DFT results

compound & symmetry & method & mean electron mass [electron masses] \\
\hline
silver zinc gallium sulfide (AgZn2GaS4) & I-42m & r²SCAN & 0.19 \\
CsKS & P4/nmm & HSEsol & 0.31 \\